{"compound": "LiScAlBiO6", "space_group": "R3", "system": "-3% uniaxial strain along [1-100]", "method": "PET-OMat-S (machine-learned potential)", "energy relative to the unstrained cell [meV/atom]": 5.712, "uniaxial stress, positive in tension [GPa]": -5.413}
{"compound": "ordered Mg0.75Zn0.25O", "space_group": "Pm-3m", "system": "-4.5% uniaxial strain along [111]", "method": "MACE-MPA-0 (machine-learned potential)", "energy relative to the unstrained cell [meV/atom]": 17.64, "uniaxial stress, positive in tension [GPa]": -12.52}